DFT results

compound; space group; system; observed; theory; remark; surface energy [J m-2]
monoclinic GeO2(001); C2/m; t_film = 10.5 Å; -; SevenNet-0+D3(BJ) (machine-learned potential); -; 0.75
orthorhombic SrMg2In6(100); Immm; t_film = 4.4 Å; -; PBEsol; -; 0.62
monoclinic Pt3S4Te2(110); C2/m; t_film = 11.3 Å; -; HSE06; doubtful: it includes the strain energy of another functional's geometry; 1.11
trigonal TaAlSi(0001); P3_212; t_film = 9.0 Å; -; PET-OMAD-S (machine-learned potential); -; 2.19
hcp Ag; P63/mmc; (10-11) surface, 10.9 Å film; Ag (Fm-3m): mean surface energy = 1.14 J/m²; r2SCAN+D3(BJ); -; 1.33
Ag4Al3; R-3m; (11-20) surface, 7.2 Å film; -; PET-OMat-S (machine-learned potential); -; 0.88
tetragonal Mg5Pt3(101); I4/mcm; t_film = 11.7 Å; -; r2SCAN; -; 1.11
orthorhombic ordered PtGe0.5Si0.5(100); Pmma; t_film = 7.3 Å; -; PBEsol; -; 0.84
trigonal ZrNiAuAl(10-10); P-3m1; t_film = 7.4 Å; -; HISS+SOC; doubtful: it includes the strain energy of another functional's geometry; 2.29
Sr3Au2In7; C2/m; (100) surface, 5.0 Å film; -; r2SCAN+rVV10; -; 0.77
tetragonal CaZn2Al2(100); I4/mmm; t_film = 4.1 Å; -; HSE06; doubtful: it includes the strain energy of another functional's geometry; 1.07
tetragonal Hg2SiTe4(101); I-42m; t_film = 11.1 Å; -; PET-MAD-S 1.6 (machine-learned potential); -; 0.16
trigonal Zr4Sb2AsP(11-20); P-3m1; t_film = 3.8 Å; -; PET-MAD-S 1.6 (machine-learned potential); doubtful; 1.17
tetragonal CuHg2BS4(100); I-4; t_film = 5.4 Å; -; r2SCAN; -; 0.51
orthorhombic Si2CGe(100); Fmm2; t_film = 12.2 Å; -; HSE06; doubtful: it includes the strain energy of another functional's geometry; 1.08
monoclinic Ti4CoAl3(010); Cm; t_film = 7.5 Å; -; HISS; doubtful: it includes the strain energy of another functional's geometry; 2.06
tetragonal Ta8Co(110); I4/mmm; t_film = 20.3 Å; -; r2SCAN; -; 2.68
rhombohedral Ag2Cu4Al(11-20); R3m; t_film = 5.5 Å; -; r2SCAN; -; 1.26
scheelite-type YVO4(101); I4_1/a; t_film = 13.7 Å; -; AM05; doubtful: it includes the strain energy of another functional's geometry; 0.95
tetragonal CoCu2Al2(110); I4mm; t_film = 4.2 Å; -; MACE-MPA-0 (machine-learned potential); -; 1.31
tetragonal HfCoSi(100); I4/mmm; t_film = 5.5 Å; -; MACE-MPA-0 (machine-learned potential); -; 2.31
tetragonal YHf4Ru5(110); P4/mmm; t_film = 6.9 Å; -; HSE03; doubtful: it includes the strain energy of another functional's geometry; 2.49
rhombohedral Mg4PdZn2(0001); R-3m; t_film = 7.2 Å; -; BEEF-vdW; doubtful: it includes the strain energy of another functional's geometry; 0.77
orthorhombic BaIrIn2(001); Cmcm; t_film = 8.1 Å; -; BEEF-vdW; doubtful: it includes the strain energy of another functional's geometry; 0.71
Pd3Se; Cmcm; (110) surface, 4.5 Å film; -; PET-MAD-S 1.6 (machine-learned potential); -; 1.07
tetragonal HfCrN(100); P4/nmm; t_film = 9.3 Å; -; PBEsol; doubtful; 3.17
monoclinic ScMoO4F(110); C2/m; t_film = 10.5 Å; -; HSE06; -; 0.51
orthorhombic NbReS2Te2(110); Imm2; t_film = 15.3 Å; -; HSE06; doubtful: it includes the strain energy of another functional's geometry; 0.38
orthorhombic InAu3Sn(100); Pmmn; t_film = 11.1 Å; -; PBEsol; -; 0.73
hexagonal ZrCoGa(10-10); P-62m; t_film = 7.9 Å; -; PET-MAD-S 1.6 (machine-learned potential); -; 2.06
tetragonal Hf3Mn2Pd(110); P4/mmm; t_film = 6.7 Å; -; HSEsol; doubtful: it includes the strain energy of another functional's geometry; 1.52
monoclinic In3GaN2As2(010); Cm; t_film = 3.8 Å; -; HISS; doubtful: it includes the strain energy of another functional's geometry; 0.45